Calculations on transition state 3 of the MoO2(OH)-OMoO2OH + HF2⁻ reaction in water (Mo–O scission pathway, cluster model of MoO3) (1 further explicit water, etchant at 1 mol/L, a path on which the metal first binds the new group; at this point: Mo-O breaks and H transfer) with ωB97M-V/SMD//B3LYP-D4 yield a Wiberg index of the scissile Mo–O bond to the leaving group of 0.13, an IAO charge on the central Mo atom of 1.94 e and an IAO charge on the leaving O of -0.74 e.